Simulation summary

Compound & Space group & Case & Method & Remark & Result \\
\hline
Rh(CH2CHCH2)2(CH2CHCH) adsorbed on Rh(100) & - & - & rev-vdW-DF2 & a bond is so stretched that an adsorbate may be little more than its pieces; some starts fell apart, so it may be short-lived & minimum Rh(ads)-Rh(surf) bond distance 2.58 Å; nearest surface Rh distance from adsorbate C 2.04 Å; length of the longest C-C bond within the adsorbed species 1.47 Å; d_max(Rh-C) within the adsorbate 2.10 Å \\
AlAs (F-43m) at a substitutional O doping level of 6.8×10²⁰ cm⁻³ (As-site dopant fraction x = 3.12%) & - & neutral dopant in a 3m configuration, repeated periodically, cell clamped at the dopant-free r2SCAN lattice, SO coupling ignored & HSE06 on r²SCAN geometries & not checked against measurements & VBM energy of the doped crystal relative to the pristine VBM, after alignment at the host cores -0.030 eV; unfolded spectral weight of the valence band maximum 89 %; O character of the VBM 0.5 %; spin splitting at the top of the valence band (E_minority − E_majority) 0.013 eV; ΔEC on doping (host-core aligned) 0.058 eV; CBM spectral weight 89 % \\
OsAl & Pm-3m & Fe migration by the vacancy mechanism, on Os's site, paired with a vacancy of Os & r2SCAN & not checked against measurements & solute–vacancy binding energy (positive = attractive) 0.13 eV \\
reaction Mo((CH3)3CN)2Cl2* + O* → Mo(CH3C(CH2)(CH3)N)((CH3)3CN)Cl2* + OH* on Mo(110) precovered with 9.1 O per nm² & - & surface cell area 1.75 nm² & harmonic transition-state theory on rev-vdW-DF2 & this method missed its lab check on clean surfaces' barriers; an adsorbed state may be short-lived; it may split as it lands; may be too fast, as any rise to the separated fragments isn't counted & log10(kf/s⁻¹) at 200 °C, per site at unit coverages -4.9; log10(kf/s⁻¹) at 300 °C, per site at unit coverages -2.1; log10(kf/s⁻¹) at 400 °C, per site at unit coverages 0.0 \\
Si0.5Ge0.5(100)-(2×1), with one F on each dimer atom & - & etch step (*Si)2SiF2 + F2(g) → (*Si)SiF3 + *SiF (F2 breaking the Si-Si back bond; once the site has reacted with 1 F2), at the Si that starts bonded to F at 1.59, F at 1.59, Si at 2.33 and Si at 2.34 Å, whose 2.34 Å bond breaks, 1.22 nm² cell & HSE06-D3(BJ)//r²SCAN+rVV10 & not checked against measurements; one random arrangement of the alloy & E_ads of the reactant (negative if bound) -0.01 eV; reaction energy from separated reactants to product -7.35 eV; net energy change from non-interacting reactants to product at the preferred site among those tested -7.51 eV \\
subsurface interstitial H under the Al/Ru-terminated RuAl(110) surface & - & the most weakly bound atom of an adsorbed layer of 10.5 H atoms/nm² (8 per cell), with the others left on the surface, most stable site up to 2.15 Å deep & rev-vdW-DF2 & - & maximum displacement of a substrate atom due to all H atoms in the supercell 0.18 Å; substrate distortion energy E_dist per cell from all hydrogen atoms combined 0.46 eV \\
anatase TiO2 with 1 La for Ti and 1 V for Ti in 16 formula units & - & lowest arrangement found, stress-free, space group P1 & r²SCAN+rVV10 & not checked against measurements & proportion of the valence band edge derived from oxygen states 0.97; fraction of V character at the bottom of the conduction band 0.75; fraction of O character at the bottom of the conduction band 0.15; fraction of Ti character at the bottom of the conduction band 0.11 \\
purple plague & Fm3̄m & K solute, rich limits from the elemental reference phases or the onset of spontaneous vacancy formation, neglecting secondary compound phases & PBEsol on r²SCAN geometries & the same calculation in r2SCAN missed its lab check; may not be converged with the cell's size; this route is in doubt & Au-rich equilibrium activation enthalpy of diffusion via V_Al, with its most stable site as the zero of energy 1.05 eV; equilibrium Ea for Al-vacancy-assisted diffusion from the ground-state site, Al-rich 1.73 eV \\